compound & case & functional & remark & result \\
\hline
an extra F atom in amorphous TaN & in one cell, at the highest saddle of the easiest endless path, with nearby atoms Ta 2.07, N 2.21, N 2.22, N 2.22, Ta 2.22 Å away & r²SCAN & a learned potential made the glass & imaginary vibrational frequency of F in the fixed host (lowest of three modes) 171 cm⁻¹; ν$_2$ of F (fixed host, ν$_1$ ≤ ν$_2$ ≤ ν$_3$) 456 cm⁻¹; highest of the three local vibrational mode (LVM) frequencies of F in the frozen host 518 cm⁻¹ \\
fluorine atom adsorbed on the Al/Ir termination of IrAl(110) & 2.0 F/nm², most stable site & rev-vdW-DF2 & has an imaginary mode, so a lower structure may lie near & imaginary vibrational frequency of F in the fixed host (lowest of three modes) 108 cm⁻¹; ν$_{mid}$(F) (middle of 3 modes, fixed host) 34 cm⁻¹; largest of the three fluorine vibration frequencies in the rigid-lattice approximation 564 cm⁻¹ \\
one additional F atom incorporated in an amorphous Ti$_{37}$Al$_{27}$C$_{36}$ matrix & in one cell, at the highest saddle of the easiest endless path, with nearby atoms Al 1.73, Ti 2.01, Al 2.54 Å away & r²SCAN & a learned potential made the glass & imaginary vibrational frequency of F in the fixed host (lowest of three modes) 141 cm⁻¹; ν$_2$ of F (fixed host, ν$_1$ ≤ ν$_2$ ≤ ν$_3$) 348 cm⁻¹; highest of the three local vibrational mode (LVM) frequencies of F in the frozen host 540 cm⁻¹ \\
atomic F on the Si-terminated tetragonal MoSi2(112) surface & least tightly bound of 4 adsorbed F per cell (4.8 per nm²), on its energetically most favorable site, with the others kept on the surface & rev-vdW-DF2 & - & imaginary vibrational frequency of F in the fixed host (lowest of three modes) 50 cm⁻¹; ν$_{mid}$(F) (middle of 3 modes, fixed host) 126 cm⁻¹; largest of the three fluorine vibration frequencies in the rigid-lattice approximation 621 cm⁻¹ \\
an extra F atom in amorphous Ti35Al15N50 & in one cell, at the highest saddle of the easiest endless path, with nearby atoms Al 1.82, Ti 2.06, Ti 2.26, Ti 2.30, Ti 2.49, Ti 2.60 Å away & r²SCAN & a learned potential made the glass & imaginary vibrational frequency of F in the fixed host (lowest of three modes) 122 cm⁻¹; ν$_2$ of F (fixed host, ν$_1$ ≤ ν$_2$ ≤ ν$_3$) 367 cm⁻¹; highest of the three local vibrational mode (LVM) frequencies of F in the frozen host 532 cm⁻¹ \\